| Formula | Symmetry | System | Functional | Remark | Result |
|---|---|---|---|---|---|
| silicon (100)-(2×1) with a single fluorine on each dimer atom | - | etch step F2(g) → F (on a further Si and a further Si) + F (on a further Si), with the surface's Si-Si parted (the first reaction of F2 near the Ge-Si back bond of (*Si)GeF3; once the site has reacted with 2 F2; Ge in place of the reacting Si atom), A = 1.18 nm² per surface cell | r2SCAN+rVV10 | the saddle may be that of another motion | F-F distance at the transition state, a bond that the reaction breaks 1.40 Å; lower-bound estimate of the imaginary harmonic frequency at the transition state 50 cm⁻¹ |
| gas-phase dissociative ionization e⁻ + GeCl3(OMe) → GeCl3⁺ + OCH3 + 2 e⁻ | - | - | PBE0-D3(BJ)//ωB97X-D3(BJ) | not checked against measurements | thermochemical threshold at 0 K 11.93 eV |
| the gas-phase reaction Hacac → CH3C(O)CHC(CH2)OH + H | - | Hacac: acetylacetone (enol) | a collision-limit estimate on r2SCAN-D4//PBE0-D3(BJ) with Lindemann falloff | not checked against measurements | log10 of an upper bound on the rate constant in s⁻¹ at 300 °C, in 100 Pa of N2 -16.6 |
| Cu(CH4N2O)(H2O)5²⁺ (aq) | - | octahedral, doublet, ligand bound by 1 carbonyl O; ligand, in any protonation state: urea | B3LYP-D4/C-PCM with no outer waters | - | bond length from Cu to the ligand's carbonyl O 1.952 Å; d_min(Cu–OH2) 2.023 Å; longest Cu–O(aqua) distance 2.369 Å |
| Si0.5Ge0.5(100)-(2×1), with one Cl on each dimer atom | - | etch step (*Ge)(*GeCl)(*Si)SiCl + Cl2(g) → (*Ge)(*GeCl)SiCl2 + *SiCl (Cl2 breaking the Si-Si back bond), 1.22 nm² cell | HSE06-D3(BJ)//r2SCAN+rVV10 | not checked against measurements; one random arrangement of the alloy | binding energy of the reactant on the surface before reaction (negative if bound) -0.21 eV; energy change from the separated reactants to the product -1.73 eV |
| CHC adsorbed on Mo(110) precovered with 14.3 O per nm² | - | 1.12 nm² cell | rev-vdW-DF2 | the surface itself rearranges; the layer rearranges into a higher form than its reference, and a lower one may exist; the search may have missed a lower arrangement of the layer | shortest interfacial C–Mo bond, adsorbate C to surface Mo 2.02 Å; d_C–C of the adsorbed species 1.30 Å; C–H bond distance in the adsorbate 1.09 Å |
| low-density a-InGaZnO4 model with ρ = 4.75 g·cm⁻³ | - | O atom (neighbours Ga at 1.84 Å (which has 4 O), Zn at 1.88 Å (3 O), In at 2.12 Å (5 O); 2.65 Å from the defect) at interstitial H (charge 0; as H on metal; nearest metals Zn at 1.6 Å, Ga at 3.5 Å, Ga at 4.1 Å, Ga at 4.2 Å and In at 4.4 Å) | r2SCAN meta-GGA | a learned potential made the glass; this form is never the stable one in HSE06 | ¹⁷O isotropic hyperfine coupling constant -43.0 MHz; smallest-magnitude principal value of the ¹⁷O hyperfine tensor -13.0 MHz; intermediate-magnitude principal value of the ¹⁷O hyperfine tensor -14.0 MHz; ¹⁷O HFC tensor principal value of greatest magnitude -101 MHz |
| hydroxylated monoclinic-phase HfO2(-111) with a terminal OH density of 2.3 nm⁻², a bridging OH density of 2.3 nm⁻² and 2.3 H2O per nm² | - | etch step *Hf + *OH + HF(g) + H2O(g) → *Hf-F + H2O(g) + H2O(g) (HF turning OH into H2O, with H2O as the proton's relay), A = 1.31 nm² per surface cell | HSE06-D3(BJ)//r2SCAN+rVV10 | not checked against measurements; a better way to the gas may need less | co-desorption energy of the two gaseous products 1.82 eV |
| reaction 5 Ni(tmeda)Cl2(g) + 3 AlI3(g) → Ni5Al3(s) + 4 tmeda(g) + 2 C2H2(g) + 2 HCN(g) + 9/2 I2(g) + 10 HCl(g) | - | tmeda: tetramethylethylenediamine | ωB97M-V with measured sublimation enthalpies and rev-vdW-DF2's formation energy of the solid | this method missed its lab check | ΔHr at 298 K 18.69 eV |
| gaseous RuOCl⁻ | - | quintet, anion of: chlorooxoruthenium | ωB97M-V//ωB97X-D3(BJ) | - | triplet–quintet electronic energy gap, E(triplet) − E(quintet) 0.24 eV |
| scandium at a Σ5 coincidence-site-lattice symmetric tilt boundary in fcc Cu, (310) plane and [001] tilt axis | - | sitting substitutionally on Cu positions, solute excess counted as 4.95 solute atoms per nm² | r2SCAN + Landauer transport | this method missed its lab check on pure metals' clean boundaries; may not be converged | RA_doped − RA_clean 0.18 fΩ m²; Sharvin-corrected specific resistance 0.333 fΩ m²; mean reflection coefficient for electrons 27.6 %; conductance per area from the Landauer formula 0.8294 ×10¹⁵ S/m² |
| 180° (100) wall between ferroelectric domains of Pca21 orthorhombic ZrO2 | - | with the tetragonal pattern reversed and the polar layers in register, at -3% biaxial strain across the polar axis | r2SCAN+rVV10 | not checked against measurements | domain wall energy per unit area 86.6 mJ/m²; activation energy for concerted one-step motion of the full wall with oxygen crossing the cation plane 51.7 mJ/m²; field that removes the barrier for the whole wall to move at 0 K (with oxygen crossing the cation plane) 4.9 MV/cm; change in polarization across the wall, with oxygen crossing the cation plane 126.8 μC/cm²; domain-wall expansion (wall-normal) -6 pm |
| Al2 La1 Zn2 | I4/mmm, tetragonal | r2SCAN-optimized geometry | HSE06 hybrid DFT | - | ballistic conductance per unit area across the (001) plane 0.350 ×10¹⁵ S/m²; ballistic conductance per unit area across the (100) plane 0.471 ×10¹⁵ S/m²; ballistic conductance per unit area across the (110) plane 0.438 ×10¹⁵ S/m²; ballistic conductance per unit area across the (101) plane 0.463 ×10¹⁵ S/m²; ballistic conductance per unit area across the (111) plane 0.435 ×10¹⁵ S/m² |
| the reaction cyclo[CH(CH2CH3)CH2CH2CH2CH2]* → cyclo[C(CH2CH3)CH2CH2CH2CH2]* + H* on Co(0001) | - | - | optB88-vdW//rev-vdW-DF2 | not checked against measurements | reaction energy relative to isolated adsorbed species, without coadsorbate interactions 0.66 eV |
| rearranged F-containing amorphous SiO2 after adsorption of 1.4 HF/nm² | - | A = 1.45 nm² per surface cell | RPBE//r2SCAN+rVV10 | a rebuilt layer, which a real surface needn't reach; one patch of a glass that a learned potential made | E_vac(modified) − E_vac(unmodified), each relative to the potential deep in the slab -0.06 eV |
| wurtzite AlN doped with 8.33% Y on the cation sites | - | (0001) film, 0% epitaxial strain, one Al44Y4N48 SQS supercell | r2SCAN+rVV10 | not checked against measurements | ε⊥(0) relative to c at fixed strain 8.45; static dielectric constant parallel to c at constant strain, ε∥^S 10.26 |
| CH2OH adsorbed on Ru(10-15) precovered with 1.8 PhEt per nm² | - | 1.69 nm² cell, PhEt: ethylbenzene | rev-vdW-DF2 | this method missed its lab check on clean surfaces | ΔE_form with CH4, H2O and H2 gases as the energy reference 0.84 eV |
| the gas-phase dissociative electron attachment e⁻ + ScHCl2 → ScHCl + Cl⁻ | - | - | B2GP-PLYP-D3(BJ)//ωB97X-D3(BJ) | not checked against measurements | thermochemical threshold at 0 K 1.75 eV |
| bare Ru(0001) versus amorphous Ta2O5 with 4.7 OH per nm² | - | initial uptake of (ethylcyclopentadienyl)(pyrrolyl)ruthenium with no inhibitor, precursor at 10 Pa | transition-state theory on rev-vdW-DF2//r2SCAN+rVV10 (no better than guessing on published processes) | this method missed its lab check on sticking probabilities; first steps on ideal surfaces, not a film's selectivity; one patch of a glass that a learned potential made; the limits are for a further step that takes 1 s or no time; the slab has a lower form; this approach missed its lab check on selectivity; uptake on Ru(0001) may be too high; uptake on Ta2O5 may be too high | lower bound on log10 of the ratio of uptake rates, Ru(0001) to Ta2O5, at 250 °C 0.0; lower bound on log10 of the ratio of uptake rates, Ru(0001) to Ta2O5, at 350 °C 0.0; upper bound of log_10(r_Ru(0001)/r_Ta2O5), r = uptake rate, at 250 °C 2.1; upper bound of log_10(r_Ru(0001)/r_Ta2O5), r = uptake rate, at 350 °C 2.1 |
| V_O at the 180° (010) DW in polar o-phase Hf0.5Zr0.5O2 (Pca2_1) | - | Pbca-like DW, reversed tetragonal mode, in-register polar layers, c-layered cations, q = +2, O site (CN = 4) at nonpolar parent position (0.25, 0.25, 0.25), ADW = 53 Å² per defect, DW motion via the through-cation-plane O path | r2SCAN+rVV10 | not checked against measurements; uncorrected for its images' field, which can attract the wall | barrier to the wall stepping through the defect in the more favorable direction 1.226 eV; Ea for the wall step through the defect, harder direction 1.242 eV; highest overall energy barrier for domain-wall motion past the defect in the easier direction 1.241 eV; overall activation energy for the domain wall to cross the defect, harder direction 1.311 eV |
| amorphous In-Ga-Zn oxide (In:Ga:Zn = 5:1:3) | - | O atom (bonded to 3 In and 2 Zn at 2.04 to 2.56 Å), defect-free, quenched sample 2 | LAK on r2SCAN geometries | such values missed their lab check; a learned potential made the glass | C_Q (e²qQ/h) of ¹⁷O 0.85 MHz |
| Si replacing W at the (114)[1-10] STGB in C11b WSi2 | - | one antisite atom per 0.82 nm² | RPBE | not checked against measurements; the antisite atom relaxes over 1 Å off that site | minimum segregation energy over all sites, relative to a substitutional site in bulk WSi2 (negative if bound) -2.56 eV |
| Al(C2H5)3* → Al(C2H5)2* + C2H5* on Al-terminated RuAl(100) | - | - | harmonic transition-state theory on optB88-vdW//rev-vdW-DF2 | the same calculation in rev-vdW-DF2 missed its lab check on barriers | decadic logarithm of the forward rate coefficient in s⁻¹ at 200 °C 5.9; decadic logarithm of the forward rate coefficient in s⁻¹ at 300 °C 7.2; decadic logarithm of the forward rate coefficient in s⁻¹ at 400 °C 8.2; log10 of the reverse rate constant in s⁻¹ at 300 °C, per site at unit coverages 8.1; log10 of the fraction of gas-phase collisions with the surface that lead to reaction at 300 °C 0.0 |
| amorphous In-Zn oxide (In:Zn = 5:1) | - | Zn atom (bonded to 5 O at 2.03 to 2.16 Å), defect-free, quenched sample 2 | r2SCAN with semicore states | such values missed their lab check; a learned potential made the glass | QCC C_Q for Zn-67 23.7 MHz |